Computed values

r²SCAN run on tetragonal ZrMn₃Pd₁₂ (P4/mmm, tetragonal) finished: shear modulus = 63 GPa, Young's modulus = 167 GPa
a search for surface states (r2SCAN) run on monoclinic In₅As₃Se₃ (Cm, monoclinic) (remark: may differ on a face or cut of like energy) finished: calculated part of the gap that surface states fill = 0.00 eV, calculated reach of filled surface states into the gap = 0.00 eV, calculated reach of empty surface states into the gap = 0.00 eV